C2HfSi (space group P-4m2, no. 115), -0.75% biaxial strain in the (001) plane by DFT-PBEsol → stiffness matrix element C44 12.87 GPa, E_strain 1.318 meV atom⁻¹, mean in-plane stress (negative in compression) -2.110 GPa, ν_VRH 0.412
zinc tin phosphide (space group I-42d, no. 122), on the lattice of ZnSnAs2 by PET-OMAD-S (machine-learned potential) → stiffness matrix element C44 41.41 GPa, ν_VRH 0.174, vL (polycrystal) 4.540 km/s, polycrystalline transverse sound velocity 2.851 km/s, elastic Debye temperature θD 319.3 K; vs experiment: unstrained ZnSnP2 (chalcopyrite, I-42d): Debye temperature = 352 K